Ba3WN4 (Pnma) / r2SCAN meta-GGA / effective mass of electrons: 1.60 m₀
C13H13Cl2NO (P21) / r²SCAN+rVV10 / effective mass of electrons: 9.00 m₀
Cu3CoO6H6Cl2 (P21) / r²SCAN+U / effective mass of electrons: 16.00 m₀
AlIn2Sb3 (I-4m2) / r²SCAN+rVV10 / effective mass of electrons: 0.06 m₀
Y2TeO6 (P21/c) / r2SCAN meta-GGA / effective mass of electrons: 0.82 m₀
CuSmPbSe3 (Cmcm) / r²SCAN+rVV10 / effective mass of electrons: 0.57 m₀
pyrite-type NiSe2 / r2SCAN meta-GGA / effective mass of electrons: 1.80 m₀
TlGdZnS3 (Cmcm) / r²SCAN+rVV10 / effective mass of electrons: 2.20 m₀